First-principles data

[HISS] Cd2SeTe in Cm, (010) surface, 11.1 Å film: electron affinity χ = 3.83 eV
[PBEsol] TaIr2 in #141, (001)-oriented surface, 12.0 Å film: vacuum work function = 5.08 eV
[r²SCAN] Mg3Y3PtCuAl in P3, neutral Pt interstitial, 27-atom cell, from the pure elements: E_f = -1.22 eV
[GAM] ThSiSe in #139 (remark: doubtful): DOS within ~0.4 eV of EF = 0.214 states/eV per atom
[LDA] Ga5As3Te3 in #25, neutral vacancy on the Te sublattice (V_Te) (3-fold site), 66-atom cell, from the pure elements (remark: doubtful: it includes the strain energy of another functional's geometry): E_f = 2.43 eV
[r2SCAN+D3(BJ)] Si2Sb2TeS5 in #1: electron band mass = 0.61 mₑ
[PBEsol] CoPt4, (10-11)-oriented slab, about 7 Å thick ({733} on the underlying cubic axes), with Ir for the outermost Pt: total magnetic moment per atom = 0.57 μB per atom
[r²SCAN] Cu3Nb2O8 in #2, Lu incorporated on the Nb sublattice (Lu_Nb), 1 in 4 (remark: not the ground state): a = 5.333 angstrom, length of lattice vector b = 5.432 angstrom, c = 6.004 angstrom, doped-site bond distance d_avg, averaged over the 6 nearest neighbours = 2.214 angstrom, volume change per atom = 1.664 %
[PBEsol] anticotunnite Li2O, Cd incorporated on the Li sublattice (Cd_Li) (3-fold site), 1 in 32: net magnetic moment of the simulation cell (spin only) = 1 Bohr magnetons, maximum local spin moment = 0.160 Bohr magnetons
[r2SCAN+SOC] TiIrAl2 in #119, (100)-oriented surface, 11.7 Å film (remark: doubtful: it includes the strain energy of another functional's geometry): surface formation energy = 1.96 J m-2
[r²SCAN] NbWMo4 in #35, (010)-oriented surface, 8.9 Å film: surface formation energy = 2.99 J m-2
[r²SCAN] Rb2KTa2NbO9 in #156: Debye temperature derived from elastic moduli = 311.7 K